{"compound": "Cu self-diffusion along the Σ13 (320)[001] symmetric tilt grain boundary in fcc Cu", "method": "r2SCAN", "remark": "this method missed its lab check", "formation energy of the Cu vacancy [eV]": 0.24, "formation energy of the Cu self-interstitial [eV]": 0.29}